Computed values

When Zn in place of Cu at a Σ5 symmetric tilt grain boundary in FCC Cu (boundary plane (210), tilt axis [001]) (one Zn atom per 0.14 nm² of boundary, pulled along its normal at 0 K with the lateral lattice held, 30-site bicrystal 3.6 Å across at its narrowest with boundaries 12 Å apart) is calculated with DFT (r2SCAN) (remark: not checked against measurements; too small to tell from the scatter between runs), the change in ideal tensile strength (ITS) with respect to the undoped grain boundary is -4.0 %.